DFT results

## monoclinic gallium(III) oxide, chromium atom occupying a gallium lattice site, charge +2, spin 1/2, on the Ga site with 4 O at a mean 1.84 Å, about Cs symmetry, nucleus: Ga with 6 O at 1.91 to 2.14 Å, 3.4 Å from the atom with the most spin, mean of 2 alike
HSE06 results
⁶⁹Ga quadrupole coupling constant: 24.2 MHz
quadrupolar asymmetry parameter ηQ: 0.41
atomic spin population (Voronoi partitioning): 0.001 electrons

## (2,4-dimethylpentadienyl)(ethylcyclopentadienyl)ruthenium adsorbed on amorphous SiO2 with 2.1 OSiMe3 and 2.1 OH per nm², adsorbed as the whole molecule, 0.69 per square nanometre
r2SCAN+rVV10 in VASP results
remark: not checked against measurements; distant slab atoms move, so it may depend on the cell's size; one small patch, and a learned potential made the glass; the surface is metastable, as it has a lower form
binding energy to the surface (negative if bound): -0.88 eV

## amorphous In-Ga-Zn-O (In:Ga:Zn = 3:2:1), In atom (bonded to 5 O; 3.31 Å from the defect) at an O vacancy (charge +2; the missing O was bonded to 2 In, 1 Ga and 1 Zn; nearest metals Zn at 2.5 Å, In at 2.8 Å, Ga at 2.8 Å, In at 3.3 Å and In at 3.5 Å)
HSE06 on r2SCAN geometries results
remark: such values missed their lab check, which had only other elements; a learned potential made the glass; includes a lasting rearrangement of the glass
¹¹⁵In C_Q: 212 MHz

## amorphous In-Ga-Zn-O (In:Ga:Zn = 1:3:2), O atom (bonded to 2 In and 1 Ga at 1.87 to 2.22 Å), undefected host, quenched structure no. 4
r2SCAN results
remark: such values missed their lab check; a learned potential made the glass
¹⁷O quadrupolar coupling constant C_Q: 5.66 MHz
ηQ: 0.78

## a-InGaZnO4 at a low density of 5.24 g/cm³, O atom (bonded to 1 In, 1 Ga and 1 Zn; 3.84 Å from the defect) at an O vacancy (charge 0; the missing O was bonded to 2 In and 1 Ga; nearest metals In at 1.7 Å, In at 1.8 Å, Ga at 2.2 Å, Ga at 2.9 Å and In at 3.4 Å)
HSE06 on r2SCAN geometries results
remark: such values missed their lab check; a learned potential made the glass
¹⁷O quadrupolar coupling constant C_Q: 5.99 MHz

## Al(N(CH3)2)3F* → Al(N(CH3)2)2F* + N(CH3)2* on the Al/Rh-terminated RhAl(110) surface
r2SCAN+rVV10//rev-vdW-DF2 results
remark: this method puts whole depositions too far uphill
ΔE_rxn (species adsorbed separately): -0.37 eV

## (0001)-oriented wurtzite-phase ZnO, surface-hydroxylated to 5.6 bridging OH groups/nm², surface Zn atom (bonded to 3 O, and to Cl of the adsorbate; 1.4 Å below the adsorbate-free surface's top heavy atom) beside the adsorbed product of the step O-H* + AlCl3 → O-AlCl2* + HCl, areal coverage of 0.92 per square nanometer
r2SCAN ΔSCF on r2SCAN+rVV10 geometries results
remark: its lab check passed, but had no case like this; the slab has an unscreened polarization field; the product may have lower forms
final-state component of the Zn 2p3/2 CLS (referenced to the substrate line): 0.04 eV

## clean (110) surface of tungsten, HfCl4 adsorbed on a full inhibitor layer of iodoethane (bound by EtI → C2H4* + I* + ½ H2; 2.7 per nm²), less one molecule per cell,, 1.48 nm² periodic slab, gas held at 10 Pa
transition-state theory on r2SCAN+rVV10 results
remark: not checked against measurements; the inhibitors move aside, over an unknown barrier; the reference layer relaxed to a lower form; with estimated vibrations
log10 of the equilibrium fractional coverage of the molecular (non-dissociated) precursor state at 250 °C, ignoring its reactions: 0.0

## wurtzite GaN alloyed with La at 8.33% of the cation sites, (0001)-oriented film at 0% biaxial strain, single Ga44La4N48 special quasirandom structure
r2SCAN+rVV10 results
remark: this method missed its lab check
ε∞,⊥: 5.82
ion-clamped dielectric constant parallel to c: 5.95

## wurtzite gallium(III) nitride [P63mc, #186], cobalt interstitial defect, total magnetization (μB): 3 for q = +2, 2 for q = +1
HSE06 results
remark: such values missed their lab check
Franck–Condon energy EFC in final charge state +2, from the ground-state geometry of initial charge state +1: 0.61 eV
electron–phonon coupling strength (Huang–Rhys factor) in charge state +2, from the geometry of charge state +1: 12
effective harmonic phonon energy of the q = +2 potential energy curve in the +2/+1 configuration coordinate diagram: 43 meV
Franck–Condon energy EFC in final charge state +1, from the ground-state geometry of initial charge state +2: 0.61 eV
electron–phonon coupling strength (Huang–Rhys factor) in charge state +1, from the geometry of charge state +2: 12
effective harmonic phonon energy of the q = +1 potential energy curve in the +2/+1 configuration coordinate diagram: 43 meV

## surface reaction CH2NH2_ads → CHNH2_ads + H_ads on single-crystal Co(0001)
RPBE//rev-vdW-DF2 results
remark: not checked against measurements
ΔE_rxn (species adsorbed separately): 0.09 eV

## AlMe3 adsorbed on fluorinated anatase TiO2(001), with 4.7 terminal F per nm², adsorbed as the whole molecule, 0.78 per square nanometre
r2SCAN+rVV10 results
remark: the real surface's reconstruction is left out; at best metastable, as a reacted form is lower in r2SCAN+rVV10
shortest adsorbate–surface C–Ti distance: 2.29 Å
shortest adsorbate–surface Al–O distance: 1.86 Å
largest change in Al–C bond distance upon adsorption: 0.140 Å

## amorphous In-Ga-Zn-O (In:Ga:Zn = 2:2:1), O atom (bonded to 1 In, 1 Ga and 1 Zn; 2.88 Å from the defect) at interstitial H (charge -1; as a hydroxyl; nearest metals Zn at 2.4 Å, Zn at 2.5 Å, In at 2.8 Å, In at 2.9 Å and In at 2.9 Å)
r2SCAN results
remark: such values missed their lab check; a learned potential made the glass; metals trap two of the electrons, and in HSE06 such forms are almost never as stable as charge +1; includes a lasting rearrangement of the glass
¹⁷O quadrupolar coupling constant C_Q: 5.52 MHz
ηQ: 0.47

## monoclinic HZO (HfZrO4) [Pc, #7], zirconium vacancy, spin-1/2 center of approximate C1 symmetry in the -3 charge state, polar o-phase, Hf and Zr ordered on alternate (001) planes
HSE06 results
remark: this charge is never the stable one
total spin population on the Hf atoms: 0.00 electrons
total spin population on the O atoms: 1.02 electrons
total spin population on the Zr atoms: -0.02 electrons

## c-C(CHCH3)CHCHCHCH/Rh(111)
RPBE//rev-vdW-DF2 results
remark: the same calculation in rev-vdW-DF2 missed its lab check on binding energies
G_ads (harmonic), 10 Pa, 200 °C: -0.18 eV
G_ads (harmonic), 10 Pa, 300 °C: 0.13 eV
G_ads (harmonic), 10 Pa, 400 °C: 0.43 eV

## gas-phase reaction Al(N(CH3)2)(CH3)2 → Al(CH3N)(CH3)2 + CH3
CCSD(T)//PBE0-D3(BJ) results
remark: not checked against measurements
298 K enthalpy of reaction: 365.3 kJ mol⁻¹